DFT results

Within B3LYP-D4/C-PCM, the intermediate in the aqueous cleavage of the Si-C bond of SiF3-C(SiH3)3 (a cluster model of SiC or SiCO) by HF (3 further explicit waters, etchant at 1 mol/L, associative path; at this point: adduct) is found to have a Si–C distance to the leaving group of 1.877 Å. An O atom (of a hydroxyl; neighbours Ga at 2.02 Å (which has 5 O), In at 2.17 Å (6 O), In at 2.21 Å (6 O); H at 0.994 Å; 0.99 Å from the defect) at interstitial H (charge +1; as a hydroxyl; nearest metals Ga at 2.4 Å, Ga at 2.6 Å, Ga at 2.6 Å, In at 2.6 Å and In at 2.9 Å) in amorphous In-Ga-Zn oxide (In:Ga:Zn = 3:2:1) was studied in HSE06 ΔSCF on r²SCAN geometries (remark: a learned potential made the glass; without the cell's charged background, about 0.2 eV higher per unit of positive charge), where its oxygen 1s core-level binding energy minus its mean value in the film without defects equals 1.88 eV. The reaction P=O + HCl → P(Cl)-OH of one molecule with one P=O bond in phosphorus-doped oxide (PSG) with 1 P per 8 Si (Si$_{32}$P$_4$O$_{74}$ cell) (site picked for a low transition state and a low product: 1.45 Å double bond, attacked P coordinated by 4 O, double-bond O coordinated by 1 P) was studied in rev-vdW-DF2 on r²SCAN+rVV10 geometries (remark: not checked against measurements; the glass is a bond-switching model), where its energy of the molecular precursor state relative to the gas-phase molecule plus the empty glass equals 0.92 eV. Pt incorporated on the Ga sublattice in zinc blende GaAs (F$\bar{4}$3m, No. 216) (charge -2, spin 1/2, about Cs symmetry, nucleus: As with 4 Ga at 2.45 to 2.48 Å, 6.26 Å from the atom with the most spin, mean of 2 alike) was studied in hybrid DFT (HSE06) (remark: the isotropic part lacks core polarization; in a test radical the isotropic part was over 25% off the all-electron value), where its isotropic part of the ⁷⁵As hyperfine interaction equals 49.3 MHz and its ⁷⁵As anisotropic hyperfine constant b (A∥ = a + 2b) equals 7.77 MHz. Within r²SCAN molecular dynamics, the recoil ejection of HfF from the surface of fluorinated m-HfO$_2$(001) with a bridging-F coverage of 7.6 nm⁻², subsequently modified by exchanging O for 2 F at 0.9 nm⁻² (single trajectory, E$_{recoil}$ = 27.05 eV, HfF with its bridging ligands kicked collectively along the outward normal, 5 Hf–O + 1 Hf–F + 1 F–Hf bonds to the surface, Hf depth 2.23 Å below the top atom, cell area 1.06 nm², 0 K) is found to have an emission angle θ with respect to the surface normal as the HfF$_2$O comes clear of 30 degrees, an in-plane COM kinetic energy of the outgoing HfF$_2$O as it escapes the surface of 1.51 eV, a kinetic energy of the HfF$_2$O group about its centre of mass as it comes free of 1.24 eV, an instantaneous kinetic energy of the substrate atoms as the HfF$_2$O breaks clear of 4.52 eV and a largest substrate-atom displacement u$_{max}$ at the instant the emitted HfF$_2$O gets clear of 5.05 Å. The etch step *Ga + *NH + HF(g) + NH3(g) → *Ga-F + *NH-H + NH3(g) (HF splitting its H-F bond over Ga and NH, with NH3 as the proton's relay) on (NH$_2$ + H)/GaN(10$\bar{1}$0) (1 NH$_2$ per top Ga site, 1 H per top N site) (in-plane cell area of 0.99 nm²) was studied in HSE06-D3(BJ)//r²SCAN+rVV10, where its calculated band gap of the thin slab before the reaction step, including surface states equals 3.57 eV, its highest occupied level of the slab relative to the vacuum level before reaction equals -5.73 eV and its lowest unoccupied level of the slab relative to the vacuum level before reaction equals -2.15 eV. Within HSE06 ΔSCF on r²SCAN geometries, an O atom (neighbours Ga at 1.81 Å (which has 4 O), Ga at 1.86 Å (4 O)) in a-InGaZnO (In:Ga:Zn = 1:2:1) (quenched sample no. 8, free of defects) (remark: not checked against measurements; a learned potential made the glass) is found to have an oxygen 1s core-level binding energy minus its mean value in the film without defects of 0.32 eV. Within rev-vdW-DF2, an ordered monolayer of the thiol C11H22S (R-SH → RS* + H*, R = undec-10-enyl, H* on a surface anion) on rutile TiO$_2$, clean (110) surface (remark: not checked against measurements; sensitive to the slab's thickness; a small difference, which magnifies errors; at one density or more, protons moved, so the layer isn't quite the equation's product) is found to have a reaction energy ΔE$_r$ per molecule inserted into the monolayer (from 2.61 to 3.49 molecules/nm², negative if downhill) of -1.4 eV. Within LAK with a full core hole on r²SCAN geometries, the O atom (of those within 4 Å) whose 1s level changes most at an O vacancy (charge +2) in amorphous Ga-Zn mixed oxide with a molar Ga-to-Zn ratio of 1:5 (remark: such values missed their lab check; a learned potential made the glass; some sites include a lasting rearrangement of the glass) is found to have an onset energy E$_{onset}$ of the O K absorption edge at 0.25 Mb (average of 29 site values, 1 eV broadening, calibrated against the measured ZnO peak) of 531.73 eV, an onset energy E$_{onset}$ of the O K absorption edge at 0.25 Mb (smallest of 29 site values, 1 eV broadening, calibrated against the measured ZnO peak) of 530.74 eV, an upper end of the range of oxygen K-edge onsets across 29 sites (defined at 0.25 Mb, 1 eV spectral broadening, energy axis calibrated with the measured ZnO peak) of 532.49 eV, a standard deviation (1σ) of the O K-edge absorption onset over 29 sites of 0.45 eV, a mean O K-edge onset energy of the 5 sites coordinated by 1 Ga and 2 Zn (at a cross section of 0.25 Mb, 1 eV broadening, aligned to the experimental ZnO peak) of 531.48 eV and a mean O K-edge onset energy of the 12 sites coordinated by 1 Ga and 3 Zn (at a cross section of 0.25 Mb, 1 eV broadening, aligned to the experimental ZnO peak) of 531.92 eV. Interstitial Ti in TaN (P-62m) was studied in DFT (r2SCAN) (remark: not checked against measurements; may not be converged with the cell's size), where its Ti defect formation energy (reference: elemental bulk Ti) equals 8.33 eV. A Zn atom (bonded to 4 O; 3.30 Å from the defect) at interstitial H (charge -1; as H on metal; nearest metals Ga at 1.6 Å, In at 2.6 Å, Ga at 2.7 Å, Zn at 2.7 Å and Ga at 2.8 Å) in a-InGaZnO (In:Ga:Zn = 2:1:1) was studied in LAK on r²SCAN geometries (remark: such values missed their lab check; a learned potential made the glass; usually not the lowest form at this charge), where its ⁶⁷Zn quadrupole coupling C_Q (eQV_zz/h) equals 14.6 MHz. Cr incorporated on the Ta sublattice in hexagonal TaB$_2$ (P6/mmm, No. 191) was studied in optB86b-vdW on r²SCAN geometries (remark: not checked against measurements), where its solution energy of Cr relative to bulk Cr and bulk Ta equals 0.94 eV. Within PBEsol ΔSCF on r²SCAN+rVV10 geometries, a surface Co atom (bonded to 7 Si, and to W of the adsorbate; 0.7 Å below the adsorbate-free surface's top heavy atom) beside intact adsorbed WOCl4 on pristine CoSi$_2$(111) terminated by a complete Si–Co–Si triple layer (at a coverage of 0.91/nm²) (remark: its lab check passed, but had no case like this; partly dissociated, with a bond stretched by over 18%; at best metastable, as a reacted form is lower) is found to have a cobalt 2p3/2 core-electron binding energy shift (ΔCEBE) from the same level in the substrate of -0.01 eV. Within ωB97X-D3(BJ), the gas-phase ligand exchange WH2Cl3 + SiH4 → WH3Cl2 + SiH3Cl is found to have a r(W–H) for the bond formed in the first product of 1.68 Å, a Mayer's bond order for the new tungsten-hydrogen bond in the first-listed product of 0.91, a net atomic charge of W in the first product by Hirshfeld partitioning of 0.41 e, a Si-Cl distance (new bond, second product) of 2.05 Å, a MBO of the newly formed Si–Cl bond in product 2 of 1.13 and a partial atomic charge of silicon in the second product (Hirshfeld method) of 0.34 e. I-adsorbed Ge(100) (θ = 12.5 I/nm², clean starting surface: p(2×2), buckled dimers) (cell area 1.28 nm²) was studied in HSE06//r²SCAN+rVV10 (remark: a lower structure may exist; a rebuilt layer, which a real surface needn't reach; r2SCAN+rVV10 missed its lab check on level shifts), where its ΔE$_{vac}$ vs. the unmodified surface (referenced to the potential deep in the slab) equals 1.13 eV. Within hybrid DFT (HSE06), a complex of Cl incorporated on the C sublattice and a N interstitial defect in 4H-SiC (4H polytype, charge -1, spin 1/2, on the hexagonal site of C, about Cs symmetry, nucleus: Si with 4 C at 1.84 to 1.90 Å and 1 Si at 2.51 Å, 2.51 Å from the atom with the most spin, mean of 2 alike) is found to have a ∫(ρ↑ − ρ↓) dV over the atom's Voronoi cell of 0.044 electrons, a site-projected net spin of s character (PAW sphere) of 0.003 electrons, a spin-up minus spin-down p occupation in the atom's PAW sphere of 0.002 electrons and a d-orbital spin population in the atom's PAW sphere of 0.011 electrons.